Computed values

Compound; Symmetry; Case; Method; Remark; Result
one Cs atom on free-standing monolayer 1H-WSe2 with a vacancy of one W and all its six Se neighbours; -; -; RPBE on r²SCAN+rVV10 geometries; "not checked against measurements; the empty opening is metastable; leaving the opening costs more"; Eb for penetration through the sheet, from the landing site 1.48 eV
Zn2SnO4 (P4122), with 6.25% of Zn replaced by Si (1.5 × 10^21 cm^-3); -; neutral impurity under periodic boundary conditions, site surrounded by 4 O, site-symmetry group 2, cell held at the undoped r2SCAN lattice, without spin-orbit coupling; r²SCAN; "not checked against measurements; another form is close in energy, and other methods may prefer it"; Fermi energy EF above the conduction-band minimum (CBM) 1.877 eV
α-cristobalite SiO2(101) surface with 4.9 single silanol groups per nm²; -; "band of the Zr-O stretch of OH bonded to Zr (the lower in wavenumber of 2 such; 2 modes per cell) at the reacting site before the step Zr-O-H* + Hf(NMe2)4 → Zr-O-Hf(NMe2)3* + HNMe2 (earlier: ZrCl4 binds at O-H and loses Cl as HCl, then H2O replaces the grafted group's Cl with OH, releasing HCl (three times)), cell area 1.6 nm²"; GGA-PBEsol; "not checked against measurements; less sure, as it couples to atoms that were held; rough, from few k-points"; infrared band strength per cell, summed over the two in-plane axes 520 km/mol
cubic Y2O3; Ia-3; Al on Y's site next to a vacancy of O, charge +1, spin 1/2, on the Y site with 6 O at a mean 2.28 Å, about C1 symmetry, nucleus: Al with 4 O at 1.83 to 1.88 Å, part of the defect, 3.72 Å from the atom with the most spin; DD-PBE0 on HSE06 geometries; the isotropic part lacks core polarization; "isotropic hyperfine parameter a for ²⁷Al -6.03 MHz; axial part b of the aluminum-27 hyperfine interaction (A∥ = A_iso + 2b) 0.82 MHz"
fluorinated silica glass (SiOF) at 7 at.% F (simulated as Si36F8O68); -; reaction Si-O + H2S → Si-SH + H-O of one molecule with one Si-O bond, single typical site: bond length 1.61 Å, Si under attack with 4 O neighbors, departing O with 2 Si neighbors and a bond angle of 168°; r²SCAN on r²SCAN+rVV10 geometries; "barely checked against measurements; the glass is a bond-switching model; probably about 0.2 eV too low, to judge by coupled cluster on molecules"; "E(TS) − E(free molecule) − E(empty glass) 2.45 eV; activation energy relative to the molecule's lowest-energy state next to the bond 1.99 eV"
mixed Br/F-terminated Si(100)-(2×1), made from the one-Br-per-dimer-atom surface by replacing 6.8 Br per nm² with F; -; removal of one surface atom as SiF2(g), 1.18 nm² surface cell; rev-vdW-DF2//r²SCAN+rVV10; "not checked against measurements; an upper bound"; removal energy at the easiest site found, with any ligands taken from the surface 4.12 eV
boron diffusion from below toward the Cu(100) surface; -; 1.7 B/nm², subsurface (≤ 2.15 Å deep) → surface, most stable site of each; RPBE + harmonic transition-state theory on rescaled rev-vdW-DF2 geometries and vibrations; "not checked against measurements; a host atom moved far off its site; metastable, as a structure with a displaced host atom lies lower"; "log₁₀[k(200 °C)/s⁻¹] 11.4; log₁₀[k(300 °C)/s⁻¹] 11.6; log₁₀[k(400 °C)/s⁻¹] 11.8"
transition state of N penetration into the stepped Ru(10-15) surface; -; N coverage 1.0 atoms/nm², between the most stable subsurface sites at depths of up to 2.15 Å and 2.15–4.3 Å; rev-vdW-DF2; -; "vertical position of N above the clean surface's outermost atoms -4.57 Å; d_min(N–Ru) 1.84 Å; net charge on nitrogen (Bader partitioning) -0.93 e"